Calculated properties

crystal; symmetry; system; functional; result
triclinic NaSn(SO4)F; P-1; -; r²SCAN+rVV10; "density 3.80 g/cm³; energy above competing phases 70 meV/atom; cohesive energy 4.41 eV/atom"
rhombohedral ordered InI0.5Cl0.5; R-3m; -; DD-RSH-CAM with spin-orbit coupling; computed excess of the least direct gap over the band gap by DD-RSH-CAM 0.19 eV
antifluorite potassium selenide; -; temperature: 600, doping: 21; DFT-r2SCAN; "peak power factor with electrons at 600 K for 10 fs along the best axis 6.7 μW/(cm K²); conductivity mass with 10²¹ holes per cm³ at 600 K 33.28 mₑ; complexity factor with 10²¹ holes per cm³ at 600 K 0.1; peak power factor with holes at 600 K for 10 fs along the best axis 6.2 μW/(cm K²)"
tetragonal erbium tantalate; I41/a; -; DFT-r2SCAN; formation energy -3.6 eV/atom
trigonal Zr3PdPt2Sn3; P3m1; -; r²SCAN+rVV10; net magnetic moment 0.0 μB/atom
rhombohedral LiGeCl3; R-3; -; DFT-r2SCAN; "density 2.38 g/cm³; energy above competing phases 55 meV/atom; cohesive energy 3.19 eV/atom"
tetragonal Cs3HgH4F; I4/mcm; -; r²SCAN+rVV10; "density 5.06 g/cm³; energy above competing phases -6 meV/atom; cohesive energy 2.31 eV/atom"
hexagonal Ca2La3Ge3; P63/mcm; -; DFT-r2SCAN; volume 29 Å³/atom